Calculated properties

At the r²SCAN level, monoclinic Mo₆MnFeAl₄C₄ (space group Cm) (under uniaxial strain of +1.6% in the [010] direction) shows a net spin moment of 0.18 μB/atom.

At the GGA-PBEsol level, tetragonal Ir₃PdCu₂ (space group P4mm) shows a density of electronic states g(E) within roughly 0.2 eV on either side of the Fermi level of 1.025 states/eV per atom.

At the r2SCAN+rVV10 level, rhombohedral Na₄CuP₂ (space group R3̄m) shows a density of electronic states g(E) within roughly 0.2 eV on either side of the Fermi level of 0.512 states/eV per atom.

According to r2SCAN+rVV10, rhombohedral Sn₂MnTe₄ (space group R3̄m) has a density of electronic states g(E) within roughly 0.2 eV on either side of the Fermi level of 0.400 states/eV per atom, a spin polarization near the Fermi level of 32.02 % and a maximum local spin moment of 4.106 Bohr magnetons.

At the SevenNet-0 (machine-learned potential) level, tetragonal CsHI₂ (space group I4/mcm) (under uniaxial strain of -0.5% in the [100] direction) shows an E_strain of 0.067 meV per atom and an axial stress under uniaxial loading (tensile positive) of -0.090 GPa.

At the WC level, ScGaGe (space group Cmcm) (on the lattice of ScSiGe) shows a density of electronic states g(E) within roughly 0.2 eV on either side of the Fermi level of 0.394 states/eV per atom.

According to MACE-MPA-0 (machine-learned potential), hexagonal Ni₂PbGa₂ (space group P6₃/mmc) has an enthalpy of formation of -0.11 eV per atom.

At the r2SCAN+D3(BJ) level, C10H4N2S2 (space group P21/c) (+3% biaxial strain in the (010) plane, other dimensions held) shows an electron band mass of 2.77 m_0.

According to HSE06+BSE, orthorhombic Mg₃P₂O₈ (space group Cmce) ((001)-plane biaxial strain: -2%) has an Eb (lowest direct exciton) of 0.939 eV and a BSE refractive index at 589 nm of 1.708. As measured, unstrained Mg3P2O8 (farringtonite, P21/c) has a refractive index of 1.559 (at 589 nm, greatest principal value).

According to LDA, In5PSb4 (space group Cmmm) (at 2 GPa) has a density of electronic states g(E) within roughly 0.2 eV on either side of the Fermi level of 0.480 states/eV per atom.

At the r²SCAN level, tetragonal B₅PAs₂Sb₂ (space group I4̄m2) shows an electron band mass of 0.44 m_0.

At the GGA-PBEsol level, trigonal Ti₂N₂O (space group P3̄m1) shows a lowest Γ-point phonon frequency excluding acoustic modes (imaginary reported as negative) of 132.6 1/cm.